{"formula": "HNiOF", "sg": "R3m", "case": "up-up-down-down spin configuration", "xc": "DFT (PBEsol)", "largest atomic spin magnetic moment [μB]": 1.557, "relative energy E_rel (ferromagnetic start = 0) [meV per Ni atom]": 4.653}
{"formula": "MnFeNi4Ga2", "sg": "P4/mmm", "case": "uniaxial [001] strain of +3%", "xc": "PBEsol+SOC", "largest atomic spin magnetic moment [μB]": 3.301, "magnitude of the largest atomic orbital magnetic moment [μB]": 0.066}
{"formula": "VTl2F4", "sg": "I4/mmm", "case": "biaxially strained by -3% in the (110) plane", "xc": "DFT (r2SCAN)", "largest atomic spin magnetic moment [μB]": 2.650, "energy relative to the unstrained structure [meV atom⁻¹]": 7.727, "mean biaxial stress (tension positive) [GPa]": -2.354}
{"formula": "MnSnS3", "sg": "P21/m", "case": "AFM stacking of FM (010) layers", "xc": "optB88-vdW", "largest atomic spin magnetic moment [μB]": 3.676}